First-principles data

r2SCAN gives cubic strontium scandate (space group Fd-3m) a highest Γ-point phonon frequency of the simulation cell of 639.5 cm-1. r2SCAN+D4 gives tetragonal CsGaF4 (space group P4/mmm) a highest Γ-point phonon frequency of the simulation cell of 620.5 cm-1. PBEsol predicts that monoclinic Ti2RuSi2 (space group C2/m) has a highest Γ-point phonon frequency of the simulation cell of 513.3 cm-1. HSE06 gives hexagonal stannic oxide (space group P6322) a highest Γ-point phonon frequency of the simulation cell of 970.6 cm-1. r2SCAN gives triclinic ZnTlAlS3Te (space group P1) a highest Γ-point phonon frequency of the simulation cell of 425.2 cm-1. HSE06 gives Pd3PtAg2S6 (space group P-3m1) a highest Γ-point phonon frequency of the simulation cell of 352.9 cm-1 and a mixing energy relative to Pd2AgS3 and Pt2AgS3 in the P-3m1 structure of -19.51 meV atom⁻¹. PBEsol gives ZnCdHgSe2Te (space group Cm) a highest Γ-point phonon frequency of the simulation cell of 203.2 cm-1 and a mixing energy relative to Cd2HgSe2Te and Zn2HgSe2Te in the P3m1 structure of -0.009 meV atom⁻¹. HSE06 predicts that rhombohedral CsKNaAu3Bi2 (space group R3m) has a highest Γ-point phonon frequency of the simulation cell of 159.8 cm-1 and a mixing energy relative to CsNa2Au3Bi2 and CsK2Au3Bi2 in the R-3m structure of 11.17 meV atom⁻¹. r2SCAN+D3(BJ)-ATM gives monoclinic Ba2SnF8 (space group C2/m) a highest Γ-point phonon frequency of the simulation cell of 597.8 cm-1. r2SCAN gives rhombohedral lanthanum indate (space group R-3c) a highest Γ-point phonon frequency of the simulation cell of 647.3 cm-1. r2SCAN+D3(BJ)-ATM gives orthorhombic Li3Ti3Ir3SnSi2 (space group Imm2) a highest Γ-point phonon frequency of the simulation cell of 493.2 cm-1 and a mixing energy relative to LiTiIrSn and LiTiIrSi in the F-43m structure of 12.95 meV atom⁻¹. SevenNet-0+D3(BJ) (machine-learned potential) gives triclinic MoOBr2Cl2 (space group P1) (remark: doubtful) a highest Γ-point phonon frequency of the simulation cell of 771.7 cm-1 and a mixing energy relative to MoOCl4 and MoOBr4 in the I4 structure of -2.937 meV atom⁻¹. PBEsol predicts that tetragonal HfTaGa (space group P4/nmm) has a highest Γ-point phonon frequency of the simulation cell of 229.9 cm-1. HSE06 gives tetragonal ordered Sn0.25Si0.25Ge0.5 (space group P-4m2) a highest Γ-point phonon frequency of the simulation cell of 384.8 cm-1 and a mixing energy relative to SiGe and SnGe in the F-43m structure of 49.41 meV atom⁻¹. r2SCAN predicts that gamma-magnesium orthogermanate has a highest Γ-point phonon frequency of the simulation cell of 770.6 cm-1. r2SCAN gives ZnGaAlO4 (space group I-4) a highest Γ-point phonon frequency of the simulation cell of 748.8 cm-1. PBEsol predicts that CuAu4Sn (space group C2/m) (remark: doubtful: the cells may differ in a second way, such as a distortion that only some of them made, so their differences needn't come from the stated change) has a highest Γ-point phonon frequency of the simulation cell of 170.9 cm-1. r2SCAN+D3(BJ) predicts that K2ThI2Br4 (space group C2/m) has a highest Γ-point phonon frequency of the simulation cell of 177.2 cm-1. HSE06 gives monoclinic LiCd2InTe3Se (space group Cm) a highest Γ-point phonon frequency of the simulation cell of 320.6 cm-1 and a mixing energy relative to LiCd2InTe4 and LiCd2InSe4 in the I-42m structure of 6.318 meV atom⁻¹. r2SCAN gives K2PdTe2 (space group Immm) a highest Γ-point phonon frequency of the simulation cell of 192.5 cm-1. r2SCAN gives monoclinic SrSbH (space group P21/m) a highest Γ-point phonon frequency of the simulation cell of 1713 cm-1. HISS gives CoPtSi4 (space group P4/mmm) a highest Γ-point phonon frequency of the simulation cell of 468.5 cm-1. HSE06 predicts that MgCdZn2S3Se (space group Cm) has a highest Γ-point phonon frequency of the simulation cell of 340.8 cm-1 and a mixing energy relative to Cd2Zn2S3Se and Mg2Zn2S3Se in the Cmm2 structure of 0.231 meV atom⁻¹. HSE06 predicts that tetragonal Zn2CdHgS4 (space group P-42m) has a highest Γ-point phonon frequency of the simulation cell of 304.3 cm-1 and a mixing energy relative to Cd3HgS4 and Zn3HgS4 in the P-43m structure of 5.983 meV atom⁻¹.